Calculated properties

Crystal & Space group & System & Theory & Quadrupole coupling eQVzz/h of ¹⁷O [MHz] & Net spin on the atom (in its Voronoi cell) [electrons] \\
\hline
monoclinic HfO2 & P21/c & Sn on Hf's site next to Ti on Hf's site, charge +1, spin 1/2, about C1 symmetry, nucleus: O with 3 Hf at 2.15 to 2.24 Å and 1 Ti at 2.24 Å, 2.83 Å from the atom with the most spin & r2SCAN on HSE06 geometries & -1.66 & 0.020 \\